Relaxed structures from a DFT study of Au on Si's site next to Te on Si's site in Si (Fd-3m)

They can include metastable forms and reference structures, such as a clean host or a free molecule. Learned potentials proposed many of the starting structures, and made any amorphous part.

A periodic cell (AuSi254Te, charge +1), relaxed in r2SCAN:
256
Lattice="-10.8885 10.8885 10.8885 10.8885 -10.8885 10.8885 10.8885 10.8885 -10.8885" pbc="T T T"
Si 8.171 10.883 -8.169
Si 9.532 6.809 -6.806
Si 9.532 12.24 -6.806
Si 6.805 14.942 -6.784
Si 8.156 8.163 -5.455
Si 10.893 5.448 -5.445
Si 5.443 10.883 -5.445
Si 10.89 10.882 -5.448
Si 8.173 13.591 -5.436
Si 5.426 16.269 -5.414
Si 4.084 4.088 -4.078
Si 9.531 4.091 -4.079
Si 14.978 4.083 -4.079
Si 6.801 6.807 -4.085
Si 12.25 6.808 -4.082
Si 4.082 9.525 -4.083
Si 9.507 9.53 -4.102
Si 6.802 12.24 -4.079
Si 4.08 14.925 -4.049
Si 10.851 8.159 -2.752
Si 16.33 2.732 -2.701
Si 2.718 5.445 -2.716
Si 8.158 5.443 -2.726
Si 13.604 5.434 -2.723
Si 5.441 8.164 -2.722
Si 2.725 10.884 -2.721
Si 8.158 10.882 -2.722
Si 5.444 13.582 -2.7
Si 1.358 4.084 -1.357
Si 6.802 4.076 -1.368
Si 12.247 4.074 -1.357
Si 4.084 6.804 -1.36
Si 9.512 6.804 -1.363
Si 14.988 6.786 -1.366
Si 1.369 9.526 -1.359
Si 6.799 9.525 -1.359
Si 12.181 9.557 -1.414
Si 9.51 12.26 -1.37
Si 1.362 14.973 -1.362
Si 4.083 12.233 -1.346
Si 13.446 8.069 -0.139
Si 16.334 -0.004 0.003
Si 2.724 2.715 -0.008
Si 8.157 2.714 -0.005
Si 13.602 2.701 -0.003
Si -0.002 5.445 0.014
Si 5.442 5.438 -0.004
Si 10.862 5.425 -0.011
Si 2.726 8.164 0.003
Si 8.155 8.163 0
Si 0.02 10.896 -0.003
Si 5.443 10.88 0.01
Si 10.854 10.897 -0.001
Si 2.73 13.615 -0.003
Si 0.008 16.341 -0.005
Si 14.974 -1.362 1.367
Si 12.238 1.347 1.363
Si 1.369 1.352 1.356
Si 6.798 1.353 1.357
Si 17.693 1.354 1.365
Si -1.342 4.063 1.371
Si 4.083 4.076 1.356
Si 9.51 4.067 1.364
Si 14.952 4.05 1.37
Si 1.367 6.805 1.365
Si 6.8 6.8 1.362
Si 12.205 6.767 1.383
Si -1.329 9.547 1.371
Si 4.083 9.524 1.367
Si 9.505 9.531 1.363
Si 1.374 12.26 1.363
Si 6.8 12.256 1.36
Si -1.345 14.988 1.364
Si 4.088 14.978 1.358
Si 1.369 17.7 1.357
Si -1.354 20.415 1.356
Si 5.44 -2.718 2.719
Si 10.881 -2.722 2.723
Si 16.331 -2.722 2.724
Si 2.726 -0.005 2.72
Si 8.148 -0.018 2.718
Si 13.606 -0.007 2.724
Si 0.015 2.706 2.728
Si 5.443 2.718 2.718
Si 10.844 2.674 2.72
Si 16.333 2.708 2.73
Si 13.519 5.336 2.722
Si 2.727 5.439 2.719
Si 8.159 5.439 2.722
Si 0.014 8.166 2.73
Si 5.443 8.167 2.724
Si 10.863 8.167 2.717
Si 2.728 10.893 2.724
Si 8.155 10.898 2.727
Si -2.615 10.98 2.723
Si 5.443 13.617 2.723
Si 0.048 13.655 2.72
Si -2.718 16.339 2.722
Si 2.74 16.351 2.718
Si 0.004 19.055 2.718
Si -2.685 5.407 2.772
Si 4.092 -4.076 4.084
Si 9.523 -4.082 4.086
Si 14.966 -4.079 4.088
Si 1.364 -1.363 4.081
Si 6.798 -1.371 4.084
Si 12.244 -1.366 4.085
Si 17.691 -1.361 4.078
Si 9.497 1.329 4.086
Si 4.085 1.358 4.081
Si 14.965 1.351 4.087
Si 12.18 4.012 4.092
Si 1.37 4.078 4.083
Si 6.801 4.078 4.083
Si 14.902 6.585 4.069
Si -1.332 6.806 4.104
Si 4.083 6.808 4.078
Si 9.517 6.799 4.088
Si 1.37 9.534 4.087
Si 6.801 9.533 4.088
Si 12.23 9.498 4.101
Si -3.863 9.597 4.071
Si -1.291 12.319 4.092
Si 4.087 12.255 4.085
Si 9.518 12.255 4.088
Si -4.077 14.982 4.088
Si 1.393 15.001 4.086
Si 5.445 -5.441 5.449
Si 16.328 -5.441 5.444
Si 2.722 -2.724 5.443
Si 8.162 -2.723 5.449
Si 5.445 -0.001 5.443
Si 10.882 -0.008 5.447
Si 2.728 2.72 5.441
Si 8.162 2.717 5.443
Si 13.602 2.707 5.449
Si 10.878 5.434 5.443
Si 5.447 5.454 5.433
Si 13.65 8.125 5.397
Si 2.727 8.167 5.444
Si 8.162 8.171 5.444
Si 0.014 10.896 5.449
Si -2.712 13.621 5.443
Si 2.729 13.616 5.447
Si 10.88 -5.439 5.455
Si 13.602 -2.721 5.452
Si 0.019 5.437 5.452
Si -2.659 8.185 5.475
Si 5.443 10.897 5.452
Si 10.879 10.892 5.452
Si 9.522 -6.8 6.82
Si 6.806 -4.084 6.813
Si 12.24 -4.083 6.818
Si 4.081 -1.359 6.8
Si 9.527 -1.368 6.81
Si 12.245 1.349 6.809
Si 1.353 1.368 6.798
Si 6.802 1.36 6.806
Si -1.362 4.084 6.801
Si 4.08 4.104 6.787
Si 9.52 4.079 6.809
Si -4.088 6.809 6.771
Si 1.37 6.809 6.809
Si 6.804 6.809 6.803
Si 12.258 6.795 6.785
Si -1.315 9.53 6.84
Si 4.085 9.528 6.805
Si 9.522 9.526 6.81
Si -4.074 12.242 6.786
Si 1.372 12.254 6.809
Si 6.804 12.258 6.818
Si 5.451 2.759 8.136
Si -2.731 5.452 8.148
Si 10.887 -8.166 8.171
Si 8.157 -5.436 8.192
Si 5.439 -2.717 8.165
Si 10.877 -2.72 8.188
Si 2.717 0.005 8.151
Si 8.176 0.006 8.166
Si -0.004 2.726 8.165
Si 10.891 2.723 8.164
Si 13.613 5.439 8.16
Si 2.728 5.452 8.166
Si 8.167 5.452 8.163
Si -5.437 8.158 8.151
Si 0.028 8.166 8.189
Si 5.446 8.169 8.166
Si 10.898 8.164 8.153
Si -2.717 10.885 8.16
Si 2.726 10.885 8.167
Si 8.165 10.892 8.172
Si -5.443 13.601 8.154
Si -0.002 13.607 8.164
Si 9.526 -9.525 9.531
Si 6.824 -1.378 9.523
Si 4.053 1.429 9.475
Si 9.536 1.363 9.531
Si -4.087 4.089 9.517
Si 1.35 4.1 9.519
Si 6.807 4.098 9.525
Si -6.805 6.807 9.516
Si -1.367 6.809 9.517
Si 4.085 6.811 9.529
Si 9.535 6.808 9.52
Si -4.085 9.526 9.516
Si 1.377 9.527 9.542
Si 6.806 9.526 9.529
Si -6.805 12.24 9.511
Si -1.363 12.248 9.526
Si 4.084 12.241 9.529
Si 6.8 -6.79 9.561
Si 9.511 -4.078 9.561
Si 5.541 0.164 10.75
Si 8.165 -8.165 10.902
Si -2.733 2.733 10.886
Si 8.185 2.748 10.877
Si 2.713 2.757 10.888
Si -5.445 5.448 10.88
Si -0.011 5.455 10.886
Si 5.448 5.455 10.888
Si -8.163 8.168 10.878
Si -2.727 8.167 10.88
Si 2.73 8.167 10.899
Si 8.172 8.168 10.884
Si -10.882 10.886 10.88
Si -5.447 10.884 10.878
Si -0.005 10.88 10.886
Si 5.429 -5.426 10.96
Si 8.146 -2.708 10.961
Te 4.047 -1.325 12.232
Si 1.288 1.434 12.22
Si -1.389 4.11 12.244
Si -4.092 6.814 12.243
Si 1.354 6.811 12.248
Si -6.806 9.527 12.243
Si -1.368 9.522 12.246
Si 6.851 -4.131 12.339
Si 6.843 1.405 12.271
Si 4.079 4.105 12.251
Si 6.81 6.81 12.25
Si 5.443 2.747 13.606
Si -0.044 2.766 13.621
Si -2.74 5.461 13.613
Si 2.712 5.455 13.615
Si 2.555 0.167 13.708
Au 5.594 -2.872 13.958
Si 4.112 1.38 14.989
Si -4.085 4.087 14.975
Si 1.355 4.092 14.977
Si 5.485 -0.038 16.286
Si -2.728 2.73 16.344
Si 2.718 2.732 16.341
Si 4.106 -1.384 17.65
Si 1.363 1.358 17.694
Si 2.738 -0.017 19.024
Si 1.37 -1.362 20.399

A periodic cell (AuSi254Te, net moment 1 μB), relaxed in r2SCAN:
256
Lattice="-10.8885 10.8885 10.8885 10.8885 -10.8885 10.8885 10.8885 10.8885 -10.8885" pbc="T T T"
Si 9.528 9.527 -9.527
Si 10.888 8.167 -8.166
Si 9.525 6.807 -6.807
Si 14.969 6.805 -6.804
Si 8.141 8.168 -5.471
Si 16.326 5.442 -5.441
Si 5.446 5.453 -5.436
Si 13.604 8.164 -5.446
Si 5.443 10.885 -5.444
Si 8.166 13.608 -5.444
Si 5.451 16.318 -5.426
Si 4.086 4.104 -4.062
Si 9.532 4.087 -4.079
Si 6.813 6.807 -4.079
Si 12.239 6.808 -4.086
Si 4.086 9.524 -4.079
Si 9.493 9.525 -4.121
Si 6.803 12.248 -4.082
Si 4.078 14.959 -4.072
Si 10.858 8.193 -2.768
Si 5.446 2.73 -2.713
Si 16.326 2.724 -2.723
Si 13.599 5.418 -2.747
Si 2.72 5.457 -2.709
Si 8.181 5.454 -2.712
Si 5.45 8.167 -2.719
Si 2.725 10.874 -2.707
Si 8.168 10.889 -2.727
Si 5.445 13.606 -2.716
Si 2.721 16.33 -2.719
Si 4.083 1.364 -1.357
Si 9.525 1.359 -1.358
Si 14.969 1.362 -1.361
Si 20.415 1.358 -1.359
Si 1.359 4.085 -1.36
Si 6.813 4.087 -1.358
Si 12.239 4.08 -1.357
Si 17.687 4.081 -1.355
Si 4.089 6.811 -1.355
Si 9.557 6.81 -1.356
Si 14.941 6.763 -1.402
Si 1.361 9.519 -1.355
Si 6.815 9.526 -1.36
Si 4.086 12.244 -1.356
Si 1.362 14.969 -1.358
Si 6.799 14.976 -1.358
Si 4.078 17.693 -1.357
Au 13.296 7.988 -0.177
Si -0.001 0 0.002
Si 10.888 -0.001 0.002
Si 16.329 0 -0.002
Si 2.721 2.725 0.002
Si 8.141 2.695 0.003
Si 13.604 2.719 -0.001
Si 19.051 2.718 -0.002
Si 5.45 5.446 0.001
Si 10.858 5.397 0.028
Si 16.297 5.443 -0.014
Si 2.725 8.168 0.002
Si 8.179 8.16 -0.005
Si 0.003 10.889 -0.001
Si 5.452 10.885 0.001
Si 10.898 10.872 -0.049
Si 2.725 13.608 0.001
Si 0.011 16.343 -0.001
Si 5.44 16.334 0.002
Si 2.719 19.055 0.002
Si 9.561 9.51 1.345
Si 9.528 -1.361 1.361
Si 6.789 1.344 1.361
Si 1.361 1.362 1.36
Si 12.247 1.36 1.365
Si 17.693 1.357 1.36
Si 9.493 4.044 1.359
Si 4.086 4.087 1.358
Si 14.965 4.072 1.37
Si 12.225 6.653 1.43
Si 1.361 6.81 1.353
Si 6.815 6.806 1.361
Si -1.354 9.527 1.362
Si 4.088 9.525 1.359
Si 1.364 12.248 1.361
Si 6.815 12.244 1.362
Si -1.342 14.991 1.365
Si 4.086 14.968 1.363
Si 1.365 17.696 1.365
Si 5.441 -2.725 2.723
Si 10.887 -2.721 2.723
Si 2.719 0 2.722
Si 8.164 -0.004 2.721
Si 13.608 -0.001 2.723
Si 19.052 -0.002 2.719
Si -0.001 2.724 2.718
Si 5.443 2.722 2.719
Si 10.882 2.714 2.728
Si 16.33 2.713 2.721
Si -2.717 5.433 2.727
Si 8.168 5.438 2.723
Si 2.725 5.458 2.708
Si 10.898 8.116 2.707
Si 0.003 8.165 2.723
Si 5.452 8.167 2.719
Si -2.704 10.892 2.726
Si 2.725 10.882 2.716
Si 8.188 10.872 2.707
Si 0.005 13.612 2.72
Si 5.449 13.604 2.721
Si -2.72 16.34 2.72
Si 2.724 16.33 2.723
Si 13.591 5.368 2.776
Si 9.526 -4.082 4.081
Si 14.972 -4.08 4.087
Si 1.358 -1.358 4.083
Si 6.804 -1.363 4.08
Si 12.249 -1.363 4.085
Si 17.677 -1.362 4.067
Si -1.363 1.362 4.076
Si 4.081 1.366 4.077
Si 9.525 1.353 4.085
Si 14.969 1.354 4.089
Si 12.246 4.031 4.135
Si 1.36 4.106 4.058
Si 6.803 4.084 4.082
Si 17.69 4.075 4.083
Si -1.359 6.806 4.083
Si 4.086 6.81 4.078
Si 9.521 6.804 4.095
Si 14.945 6.767 4.112
Si 1.364 9.527 4.082
Si 6.815 9.527 4.078
Si 12.222 9.493 4.097
Si -4.03 9.551 4.144
Si 4.085 12.239 4.074
Si 9.524 12.245 4.08
Si -1.353 12.257 4.091
Si -4.076 14.984 4.092
Si 1.362 14.97 4.083
Si 6.802 14.972 4.085
Si 10.882 -5.442 5.448
Si 8.163 -2.725 5.441
Si 13.609 -2.721 5.448
Si -0.006 0.005 5.437
Si 5.441 -0.002 5.436
Si 10.888 -0.005 5.447
Si 8.166 2.722 5.443
Si 2.719 2.755 5.407
Si 0.001 5.446 5.442
Si 5.445 5.449 5.441
Si 10.884 5.436 5.449
Si 2.725 8.166 5.443
Si 0.005 10.886 5.447
Si 5.449 10.886 5.439
Si -2.719 13.615 5.45
Si 2.721 13.594 5.429
Si 8.164 13.609 5.444
Si 0 16.334 5.441
Si 13.608 2.685 5.478
Si -2.691 8.159 5.48
Si 8.159 8.162 5.451
Si -5.444 10.893 5.472
Si 10.88 10.889 5.451
Si 9.52 -6.804 6.807
Si 6.799 -4.077 6.804
Si 12.248 -4.083 6.808
Si 4.077 -1.353 6.795
Si 9.527 -1.368 6.801
Si 12.248 1.335 6.829
Si 1.357 1.412 6.754
Si 6.801 1.36 6.798
Si -1.364 4.088 6.803
Si 4.078 4.094 6.793
Si 9.524 4.08 6.811
Si -4.082 6.803 6.816
Si 1.362 6.807 6.803
Si 6.799 6.808 6.81
Si 12.243 6.798 6.81
Si -6.808 9.528 6.821
Si -1.342 9.53 6.826
Si 4.086 9.528 6.802
Si 9.52 9.524 6.81
Si 1.362 12.248 6.805
Si -4.076 12.258 6.818
Si 6.802 12.25 6.806
Si 4.072 14.952 6.787
Si 2.702 0.053 8.091
Si 10.882 -8.164 8.17
Si 8.152 -5.444 8.168
Si 5.409 -2.737 8.167
Si 10.885 -2.723 8.169
Si 8.171 0.004 8.156
Si -0.004 2.726 8.159
Si 5.451 2.739 8.152
Si 10.89 2.719 8.169
Si -2.721 5.443 8.172
Si 2.722 5.447 8.165
Si 8.167 5.449 8.166
Si -5.444 8.164 8.175
Si 0.011 8.164 8.178
Si 5.44 8.168 8.169
Si 10.888 8.169 8.168
Si -8.17 10.894 8.174
Si -2.72 10.885 8.174
Si 2.724 10.888 8.164
Si 8.163 10.89 8.168
Si 0 13.606 8.169
Si 1.336 -1.293 9.376
Si 9.522 -4.087 9.524
Si 6.815 -1.384 9.5
Si -1.368 1.372 9.527
Si 4.057 1.389 9.49
Si 9.529 1.36 9.529
Si 1.355 4.087 9.521
Si 6.806 4.093 9.526
Si -1.36 6.806 9.531
Si 4.078 6.809 9.527
Si 9.528 6.808 9.529
Si -9.53 9.528 9.531
Si -4.085 9.526 9.533
Si 1.365 9.53 9.531
Si 6.803 9.528 9.528
Si 5.583 0.15 10.792
Si 10.885 -5.443 10.888
Si 8.171 -2.719 10.892
Si -2.73 2.728 10.885
Si 2.724 2.738 10.889
Si 8.197 2.757 10.882
Si -0.001 5.445 10.892
Si 5.444 5.452 10.886
Si -2.722 8.165 10.892
Si 2.719 8.167 10.889
Si 8.166 8.169 10.888
Si -5.456 10.878 10.891
Si 9.527 -6.811 12.244
Si 6.815 -4.112 12.227
Si 1.333 1.374 12.216
Si -1.369 4.087 12.247
Si 6.804 6.81 12.249
Si 4.076 9.529 12.245
Te 4.092 -1.353 12.258
Si 6.858 1.422 12.274
Si 4.081 4.099 12.251
Si -4.086 6.805 12.251
Si 1.359 6.808 12.251
Si -6.812 9.522 12.252
Si -0.009 2.728 13.612
Si 5.445 2.749 13.616
Si -2.726 5.445 13.613
Si 2.719 5.451 13.617
Si 5.432 8.168 13.601
Si 5.583 -2.819 13.761
Si 2.626 0.144 13.756
Si 4.106 1.419 15.031
Si 1.357 4.088 14.973
Si 2.724 -2.722 16.349
Si 2.713 2.757 16.368
Si 1.357 1.362 17.7

A periodic cell (AuSi254Te, charge -1), relaxed in r2SCAN:
256
Lattice="-10.8885 10.8885 10.8885 10.8885 -10.8885 10.8885 10.8885 10.8885 -10.8885" pbc="T T T"
Si 9.526 9.527 -9.525
Si 10.891 8.169 -8.165
Si 9.527 6.807 -6.807
Si 14.969 6.805 -6.8
Si 8.15 8.168 -5.462
Si 5.445 5.449 -5.445
Si 10.889 5.444 -5.446
Si 8.165 13.608 -5.445
Si 5.439 16.305 -5.416
Si 4.088 4.113 -4.053
Si 6.804 6.807 -4.084
Si 12.246 6.8 -4.082
Si 4.082 9.53 -4.083
Si 9.507 9.521 -4.107
Si 6.803 12.248 -4.084
Si 4.088 14.947 -4.063
Si 5.445 2.721 -2.718
Si 10.889 2.72 -2.722
Si 16.331 2.728 -2.72
Si 8.163 5.442 -2.724
Si 13.619 5.417 -2.749
Si 2.718 5.462 -2.704
Si 5.443 8.168 -2.722
Si 10.86 8.171 -2.75
Si 8.161 10.883 -2.731
Si 5.441 13.593 -2.707
Si 2.727 16.323 -2.718
Si 4.083 1.362 -1.356
Si 9.527 1.359 -1.359
Si 14.969 1.366 -1.361
Si 20.41 1.362 -1.354
Si 1.359 4.088 -1.354
Si 6.804 4.082 -1.359
Si 12.246 4.085 -1.366
Si 4.083 6.816 -1.35
Si 9.529 6.799 -1.367
Si 14.936 6.784 -1.382
Si 6.805 9.527 -1.361
Si 12.242 9.48 -1.388
Si 4.08 12.239 -1.352
Si 9.519 12.25 -1.37
Si 1.362 14.971 -1.359
Si 6.802 14.97 -1.361
Si 1.359 20.415 -1.356
Si 13.563 8.111 -0.055
Si -0.001 0 0.003
Si 10.891 0.002 0.003
Si 16.328 0.006 0.003
Si 2.721 2.722 0.003
Si 8.15 2.704 0.002
Si 13.61 2.73 0
Si 5.443 5.444 0.001
Si 10.86 5.416 0.004
Si 2.715 8.17 0.003
Si 8.167 8.16 -0.006
Si 5.442 10.882 0.003
Si 10.876 10.856 -0.036
Si 2.72 13.607 0.003
Si 8.161 13.609 -0.002
Si 0.017 16.347 0.002
Si 5.442 16.333 0.001
Si 12.242 6.778 1.314
Si 4.084 -1.363 1.364
Si 9.526 -1.359 1.361
Si 14.972 -1.358 1.36
Si 1.371 1.35 1.364
Si 6.795 1.351 1.363
Si 12.252 1.366 1.359
Si 17.693 1.366 1.363
Si -1.34 4.061 1.366
Si 4.082 4.084 1.364
Si 9.507 4.059 1.355
Si 14.974 4.094 1.358
Si 1.355 6.805 1.363
Si 6.805 6.805 1.361
Si 4.079 9.526 1.36
Si 9.519 9.528 1.362
Si 1.355 12.246 1.359
Si 6.799 12.251 1.36
Si -1.338 14.991 1.355
Si 4.08 14.972 1.361
Si 1.37 17.703 1.363
Si 5.44 -2.719 2.728
Si 10.887 -2.719 2.723
Si 2.727 -0.006 2.726
Si 8.165 -0.001 2.725
Si 13.615 0.004 2.717
Si 19.053 0.003 2.722
Si 0.014 2.707 2.722
Si 5.441 2.719 2.724
Si 10.889 2.724 2.721
Si 16.332 2.73 2.721
Si -2.696 5.417 2.713
Si 2.718 5.445 2.722
Si 8.161 5.435 2.717
Si 13.616 5.462 2.716
Si 10.876 8.13 2.69
Si -0.009 8.166 2.721
Si 5.442 8.169 2.716
Si 2.717 10.883 2.717
Si 8.156 10.886 2.72
Si -0.003 13.609 2.721
Si 5.44 13.611 2.723
Si -2.714 16.337 2.717
Si 2.722 16.333 2.725
Si 9.521 -4.076 4.085
Si 14.972 -4.078 4.085
Si 1.363 -1.363 4.088
Si 6.804 -1.36 4.088
Si 12.259 -1.358 4.073
Si 17.683 -1.359 4.073
Si -1.358 1.358 4.085
Si 4.084 1.358 4.088
Si 9.531 1.363 4.081
Si 14.973 1.366 4.08
Si -4.079 4.085 4.085
Si 1.363 4.079 4.085
Si 6.803 4.082 4.082
Si 12.26 4.091 4.072
Si -1.364 6.8 4.085
Si 4.08 6.815 4.073
Si 9.519 6.796 4.084
Si -4.057 9.48 4.09
Si 1.355 9.525 4.08
Si 6.799 9.526 4.085
Si -1.37 12.238 4.072
Si 4.079 12.239 4.073
Si 9.507 12.251 4.085
Si -4.075 14.979 4.084
Si 1.359 14.967 4.081
Si 6.797 14.977 4.085
Si 12.119 9.434 4.213
Si 13.609 -2.719 5.445
Si 0 -0.001 5.446
Si 10.903 -0.001 5.429
Si 16.329 0.002 5.441
Si 2.722 2.721 5.446
Si 8.165 2.721 5.442
Si 13.61 2.724 5.443
Si 0.001 5.444 5.443
Si 10.892 5.438 5.44
Si 5.442 5.459 5.427
Si 2.72 8.169 5.441
Si 8.161 8.165 5.443
Si -0.003 10.888 5.443
Si 5.44 10.889 5.445
Si -2.717 13.606 5.44
Si 2.722 13.595 5.429
Si 5.442 -5.443 5.45
Si 10.881 -5.436 5.451
Si 2.722 -2.723 5.452
Si 8.164 -2.721 5.45
Si 5.444 -0.001 5.452
Si 13.642 8.13 5.456
Si -2.695 8.171 5.472
Si -5.409 10.856 5.456
Si 10.838 10.906 5.494
Si 8.157 13.617 5.451
Si 9.52 -6.799 6.812
Si 6.794 -4.073 6.817
Si 12.247 -4.076 6.811
Si 4.086 -1.365 6.816
Si 9.549 -1.356 6.783
Si 1.372 1.349 6.813
Si 6.81 1.363 6.807
Si 12.251 1.362 6.801
Si -1.36 4.081 6.804
Si 4.088 4.103 6.781
Si 9.528 4.082 6.804
Si -4.078 6.799 6.803
Si 1.362 6.807 6.805
Si 6.802 6.805 6.804
Si 12.248 6.796 6.813
Si -6.807 9.528 6.813
Si -1.338 9.521 6.825
Si 4.08 9.527 6.806
Si 9.497 9.521 6.835
Si 1.359 12.247 6.801
Si -4.075 12.25 6.813
Si 6.797 12.251 6.811
Si 4.077 14.949 6.783
Si -1.361 14.97 6.804
Si 8.192 -0.009 8.14
Si 5.439 2.75 8.139
Si 10.881 -8.16 8.175
Si 8.158 -5.437 8.174
Si 5.439 -2.718 8.191
Si 10.881 -2.721 8.168
Si 2.728 -0.007 8.184
Si 13.607 -0.001 8.167
Si 0.003 2.718 8.161
Si 10.89 2.721 8.167
Si -2.721 5.442 8.169
Si 2.727 5.448 8.157
Si 8.167 5.446 8.165
Si -5.439 8.16 8.165
Si 0.017 8.168 8.181
Si 5.442 8.167 8.167
Si 10.889 8.165 8.171
Si -8.165 10.886 8.176
Si -2.714 10.883 8.171
Si 2.722 10.891 8.167
Si 8.148 10.891 8.184
Si 6.794 -6.794 9.538
Si 9.515 -4.073 9.538
Si 12.243 -1.36 9.528
Si 6.825 -1.327 9.507
Si 4.129 1.368 9.501
Si 9.525 1.363 9.522
Si 1.359 4.09 9.518
Si 6.811 4.081 9.521
Si -6.806 6.805 9.526
Si -1.361 6.807 9.528
Si 4.083 6.804 9.528
Si 9.528 6.805 9.53
Si -4.084 9.527 9.526
Si 1.37 9.529 9.537
Si 6.794 9.526 9.538
Si 5.498 0.047 10.834
Si 8.164 -8.16 10.89
Si 5.439 -5.42 10.893
Si 10.881 -5.443 10.89
Si 8.141 -2.718 10.893
Si 10.879 -0.001 10.888
Si 2.753 2.733 10.852
Si 8.193 2.75 10.893
Si 0 5.449 10.887
Si 5.45 5.443 10.882
Si -8.161 8.169 10.89
Si -2.723 8.168 10.889
Si 2.727 8.168 10.892
Si 8.165 8.167 10.89
Si -5.448 10.882 10.89
Au 4.314 -1.594 12.017
Si 9.516 -1.365 12.246
Si 6.831 1.368 12.203
Si 1.231 1.49 12.157
Si -1.392 4.113 12.244
Si -4.095 6.816 12.249
Si 1.359 6.81 12.249
Si 6.804 6.804 12.249
Si 6.825 -4.104 12.284
Si 4.082 4.09 12.25
Te 2.745 -0.024 13.587
Si 8.148 -0.007 13.604
Si 5.48 2.733 13.579
Si -0.05 2.771 13.628
Si -2.741 5.462 13.614
Si 2.723 5.454 13.609
Si 5.44 8.168 13.604
Si 5.498 -2.777 13.658
Si 4.129 -4.11 14.979
Si 1.358 4.103 14.974
Si 4.175 1.49 15.101
Si 2.703 2.771 16.382
Si 1.358 1.363 17.714
